Compound	System	Method	Remark	C_Q (e²qQ/h) of ¹⁷O [MHz]
amorphous InGaZnO4	O atom (bonded to 3 In and 1 Ga; 3.26 Å from the defect) at an O vacancy holding one H (charge +1; as H on metal; the missing O was bonded to 1 In, 2 Ga and 1 Zn; nearest metals Ga at 1.9 Å, Zn at 2.1 Å, In at 2.3 Å, Ga at 2.5 Å and Ga at 2.9 Å)	LAK on r²SCAN geometries	such values missed their lab check; a learned potential made the glass	2.16